With mTASK, we obtain for C6N6Na2Pt [P-31m] a calculated E_gap of 6.59 eV.
With WC, we obtain for Ga3In2Mg3 [Immm] a calculated E_gap of 0.00 eV.
Calculations on Ge3SSe5 [P31m] with rev-vdW-DF2 yield a calculated E_gap of 0.00 eV.
With r2SCANh, we obtain for Cu2Se3Si [Cc] a calculated E_gap of 1.40 eV.
Calculations on Cu2ZnSiO4 [C2/m] with HSE yield a calculated E_gap of 2.65 eV.
With HSE06+D3, we obtain for PICl6 [P-421m] (at 8 GPa) a calculated E_gap of 3.74 eV.
With MVS, we obtain for CdAlSbTe [R3m] a calculated E_gap of 2.32 eV.
With HSE12s, we obtain for Ag2AuSn4 [C2/m] ((001)-plane biaxial strain: -3%) a calculated E_gap of 0.00 eV.